At the G0W0@ωB97X-D3(BJ)//ωB97X-D3(BJ) level, gaseous GeH3(NH2) (name: aminogermane) shows a binding energy of occupied level 1 (counted from the highest, with levels of like energy grouped) of 10.0 eV, a binding energy of occupied level 2 (counted from the highest, with levels of like energy grouped) of 12.4 eV, a binding energy of occupied level 3 (counted from the highest, with levels of like energy grouped) of 12.5 eV, a binding energy of occupied level 4 (counted from the highest, with levels of like energy grouped) of 13.6 eV, a binding energy of occupied level 5 (counted from the highest, with levels of like energy grouped) of 16.6 eV and a binding energy of occupied level 6 (counted from the highest, with levels of like energy grouped) of 18.7 eV.
According to PBEsol on HSE06 geometries, the point defect Co_{Ti} in rutile (titanium dioxide) (charge 0, spin 1/2, about C1 symmetry, nucleus: Co with 6 O at 1.85 to 1.91 Å, part of the defect and with the most spin) (remark: transition-metal guests' couplings missed their lab check; a lower, rearranged state exists; the orbital term is left out, and may be large) has an isotropic ⁵⁹Co hyperfine coupling a of -102 MHz and an axial ⁵⁹Co hyperfine coupling b (A∥ = a + 2b) of -117 MHz.
At the DFT (r2SCAN) level, C_{Si}-Hf_{Si} in beta-silicon nitride (lowest-energy configuration for each charge state) (remark: not checked against measurements) shows a transition level above valence band (0/-1) of 2.83 eV, a pressure coefficient of the transition level's height above the valence band (0/-1) of 8 meV/GPa and a pressure coefficient of the transition level's depth below the conduction band (0/-1) of 6 meV/GPa.
At the DFT (PBEsol) level, an adsorbed Ti monomer on compressively strained Pt(111) (1.5%, biaxial) (remark: the same calculation in r2SCAN+rVV10 missed its lab check on metal adatoms) shows an adsorption energy from the free atom (negative if bound) of -7.252 eV.
At the DFT (r2SCAN) level, a free-standing 2.93 nm thick (001) film of TaAs (I41md) (20 atomic layers, unlike faces with the top one Ta-terminated, 300 K, current along the less conductive in-plane <100> axis) (remark: not checked against measurements; magnetic here, unlike the bulk, perhaps spuriously) shows a ballistic conductance per width (Fermi level shifted by -0.2 eV) of 9.86 G₀/nm, a ballistic conductance per width (Fermi level shifted by -0.1 eV) of 8.01 G₀/nm, a ballistic conductance per width (Fermi level shifted by +0.1 eV) of 4.68 G₀/nm and a ballistic conductance per width (Fermi level shifted by +0.2 eV) of 4.52 G₀/nm.
At the DFT (r2SCAN) level, interstitial O at the Ga core of the 90° Shockley partial in cubic gallium antimonide (F-43m) (Burgers vector 1/6⟨112⟩, line along ⟨110⟩, glide plane (111), core structure: glide set, with the double-period reconstruction, one defect per 17.3 Å of line) (remark: this method missed its lab check in Si) shows a binding energy to the dislocation (positive if they attract, charge 0) of 1.06 eV.
According to RPBE, diffusion of the Al vacancy along the coincidence interface of NiAl(110) with O-terminated α-quartz SiO2(0001) (periodic interface cell with 15:8 surface cells, 30° between the lattices, SiO2 strain 2.9% × 0.8%) (remark: the same calculation in r2SCAN missed its lab check; an idealized interface) has a segregation energy from the same defect in bulk NiAl (negative if bound) of -1.22 eV.
According to hybrid DFT (HSE06), a Ga vacancy with added 2 H near the interface of amorphous Al2O3 on amorphous InGaZnO4 (within non-crystalline InGaZnO4, 2.2 Å from interface no. 1) (remark: one site in one model; a metastable level; the glass itself may hold the carrier; the passivant doesn't stay bonded at the defect; includes a wider rearrangement of the stack; an unsure charge correction; a broken-symmetry spin state; this method missed its lab check) has a transition level above valence band of amorphous InGaZnO4 (+5/+4) of 2.53 eV.
At the LAK on r2SCAN geometries level, a Ga atom (bonded to 5 O; 3.84 Å from the defect) at interstitial H (charge +1; as a hydroxyl; nearest metals Ga at 2.4 Å, Ga at 2.7 Å, Ga at 2.7 Å, Ga at 3.4 Å and In at 3.5 Å) in amorphous 2:3:1 indium-gallium-zinc oxide (remark: such values missed their lab check; a learned potential made the glass) shows a quadrupole coupling C_Q of ⁷¹Ga of -36.0 MHz.
At the LAK on r2SCAN+rVV10 geometries level, 2H-WS2 (P63/mmc) with I on 2.08% of the S sites (7.7×10²⁰ cm⁻³) (bulk layered crystal, periodic array of neutral dopants, at the undoped r2SCAN+rVV10 lattice, no spin-orbit coupling) (remark: not checked against measurements; its carriers are neither clearly free nor bound) shows a calculated change in the band gap on doping (between the host-like band edges) of -0.078 eV.
At the DD-PBE0 on r2SCAN geometries level, Ga_i in amorphous HfO2 (defect charge +3, ensemble average over cells) (remark: not checked against measurements; a learned potential made the glass; may be too low, as a lower state was found; a lower path may be missing; a saddle is unconfirmed) shows a barrier to migrate 10 Å from its lowest site of 3.74 eV.
At the RPBE ΔSCF on r2SCAN+rVV10 geometries level, a surface Ir atom (bonded to 9 Ir, and to F of the adsorbate; level with the adsorbate-free surface's top heavy atom; Ir-Ir 2.65 to 2.77 Å, Ir-adsorbate F 2.20 Å; one of 2 alike) beside the adsorbed product of the step WF6 → WF5* + F* on bare Ir(111) (coverage 0.98 per nm²) (remark: its lab check passed, but had no case like this; the product may have lower forms) shows a core-level Ir 4f7/2 binding energy (from the Fermi level, calibrated to one measured line) of 60.54 eV and a core-level Ir 4f7/2 binding-energy shift (relative to the substrate's own line) of -0.27 eV.
At the DFT (r2SCAN) level, a single Ni impurity atom in glassy SiOₓ with x = 1.5 (charge state q = +2, lowest-energy site per supercell, averaged over supercells) (remark: the glass is a bond-switching model) shows a net spin moment of 1 μB.
At the DFT (r2SCAN) level, the recoil ejection of AlF2 from the surface of initially adsorbate-free Al(110) slab with F added at an areal density of 4.4 nm⁻² (AlF2 launched as a whole along the outward normal, its Al having 2 bonds to surface F and lying 1.43 Å below the outermost atom, 0.90 nm² surface cell, T = 0 K) shows a mean length of its Al-F bonds to the surface (before the kick) of 1.75 Å, a mean Al-F bond length within the group (before the kick) of 1.65 Å, a total Bader charge of the group (before the kick) of 0.81 e, a Bader charge of the kicked Al (before the kick) of 2.51 e and a mean Bader charge of the F bonded to it (before the kick) of -0.93 e.
At the harmonic transition-state theory on optB88-vdW//rev-vdW-DF2 level, the reaction Ti(CH3)2Cp2* → Ti(cyclo[CCHCHCHCH])(CH3)2(Cp)* + H* on Si-terminated C54-TiSi2(111) precovered with 2.8 (Cp) per nm² (surface cell area 1.82 nm²) (remark: the same calculation in rev-vdW-DF2 missed its lab check on clean surfaces' barriers; the surface itself rearranges; may be too fast, as any rise to the separated fragments isn't counted) shows a log10 of the forward rate constant in s⁻¹ (200 °C) of -5.2, a log10 of the forward rate constant in s⁻¹ (300 °C) of -2.4, a log10 of the forward rate constant in s⁻¹ (400 °C) of -0.5 and a log10 of the reaction probability per collision from the gas (300 °C, if the layer doesn't block it) of -11.7.
At the DFT (PBEsol) level, rock salt-type AlN:Y (25% of cations) (zero stress, one Al36Y12N48 special quasirandom structure (SQS)) (remark: the same calculation in r2SCAN+rVV10 missed its lab check) shows an energy relative to the wurtzite phase of 95.5 meV per formula unit.